Within r2SCAN, diffusion of the La_Sc-V_Sc complex in cubic O3Sc2 (Ia-3) (path: the lowest for long-range travel, charge -3) (remark: a rival form or path lies close; not checked against measurements) is found to have a migration volume (positive if pressure raises the barrier) of -3.9 Å³, a slope of the migration barrier with tensile biaxial strain in the (001) plane (minimum over orientations) of 9 meV/%, a slope of the migration barrier with tensile biaxial strain in the (001) plane (maximum over orientations) of 104 meV/%, a slope of the migration barrier with tensile strain under uniaxial stress along [110] (minimum over orientations) of -55 meV/% and a slope of the migration barrier with tensile strain under uniaxial stress along [110] (maximum over orientations) of 68 meV/%.
Within r2SCAN, Co_i migration in baddeleyite (O2Zr) (path: the lowest for long-range travel along one line, charge +2) (remark: a change of spin could lower the barrier; a rival form or path lies close; not checked against measurements) is found to have a migration volume (positive if pressure raises the barrier) of 5.6 Å³.